Formula & Functional & Remark & Calculated band gap excluding tail states [eV] \\
\hline
amorphous germanium-selenium (39 at.% Ge and 61 at.% Se) & hybrid DFT (HSE06) & a learned potential made the glass & 2.044 \\
amorphous germanium-silicon-selenium (36 at.% Ge, 8 at.% Si and 56 at.% Se) & r²SCAN+D3 & a learned potential made the glass & 1.559 \\
amorphous Si14Ga13Te73 & hybrid DFT (HSE06) & a learned potential made the glass & 1.405 \\
amorphous As29Si18S53 & r²SCAN+D3 & a learned potential made the glass & 2.355 \\
amorphous germanium-antimony-tellurium-selenium (23 at.% Ge, 22 at.% Sb, 19.2 at.% Te and 35.8 at.% Se) & r²SCAN+D3 & a learned potential made the glass & 1.262 \\
amorphous Sb12Ga9Te79 & hybrid DFT (HSE06) & a learned potential made the glass & 1.141 \\
amorphous germanium-silicon-tellurium-selenium (25 at.% Ge, 8 at.% Si, 40.9 at.% Te and 26.1 at.% Se) & hybrid DFT (HSE06) & a learned potential made the glass & 1.500 \\
amorphous As27Ga10Ge6S32.5Se24.5 & hybrid DFT (HSE06) & a learned potential made the glass & 2.379 \\
amorphous germanium-antimony-tellurium-sulfur (35 at.% Ge, 7 at.% Sb, 31.9 at.% Te and 26.1 at.% S) & hybrid DFT (HSE06) & a learned potential made the glass & 1.577 \\
amorphous arsenic-antimony-tellurium-selenium (25 at.% As, 5 at.% Sb, 28.7 at.% Te and 41.3 at.% Se) & hybrid DFT (HSE06) & a learned potential made the glass & 1.734 \\
amorphous silicon-arsenic-selenium (8 at.% Si, 36 at.% As and 56 at.% Se) & hybrid DFT (HSE06) & a learned potential made the glass & 2.356 \\
amorphous germanium-silicon-tellurium (9 at.% Ge, 18 at.% Si and 73 at.% Te) & r²SCAN+D3 & a learned potential made the glass & 1.131 \\
amorphous gallium-silicon-arsenic-tellurium (9 at.% Ga, 8 at.% Si, 41 at.% As and 42 at.% Te) & hybrid DFT (HSE06) & a learned potential made the glass & 1.515 \\
amorphous germanium-silicon-arsenic-tellurium (27 at.% Ge, 17 at.% Si, 13 at.% As and 43 at.% Te) & hybrid DFT (HSE06) & a learned potential made the glass & 1.449 \\
amorphous gallium-germanium-tellurium-selenium (10 at.% Ga, 32 at.% Ge, 20.3 at.% Te and 37.7 at.% Se) & hybrid DFT (HSE06) & a learned potential made the glass & 1.645 \\
amorphous germanium-antimony-selenium (21 at.% Ge, 18 at.% Sb and 61 at.% Se) & hybrid DFT (HSE06) & a learned potential made the glass & 2.054 \\
amorphous germanium-tellurium (32 at.% Ge and 68 at.% Te) & r²SCAN+D3 & a learned potential made the glass & 0.905 \\
amorphous gallium-silicon-tellurium-selenium (7 at.% Ga, 18 at.% Si, 18.8 at.% Te and 56.2 at.% Se) & hybrid DFT (HSE06) & a learned potential made the glass & 2.088 \\
amorphous Ge31Ga12Se43.3Te13.7 & hybrid DFT (HSE06) & a learned potential made the glass & 1.885 \\
amorphous germanium-sulfur (22 at.% Ge and 78 at.% S) & hybrid DFT (HSE06) & a learned potential made the glass & 3.341 \\
amorphous germanium-tellurium-sulfur (23 at.% Ge, 32.3 at.% Te and 44.7 at.% S) & hybrid DFT (HSE06) & a learned potential made the glass & 1.907 \\
amorphous As33Ge5Se51.5S10.5 & hybrid DFT (HSE06) & a learned potential made the glass & 2.325 \\
amorphous germanium-antimony-tellurium (24 at.% Ge, 24 at.% Sb and 52 at.% Te) & hybrid DFT (HSE06) & a learned potential made the glass & 1.200 \\